First-principles data

AgIn5, (110) film, about 9 Å thick | v2-sregTM | work function 4.07 eV
V3Au2 (space group I4/mmm, tetragonal), (110) slab, 4.3 Å slab | r²SCAN+SOC | surface energy 1.75 J/m2